We ran rigid-ion Morse (force field) on α-quartz SiO2 (space group P3221) (+3% uniaxial strain along [1-100]) and found that its total energy per atom referenced to zero strain is 2.633 meV atom⁻¹ and its uniaxial normal stress (compression negative) is 2.217 GPa.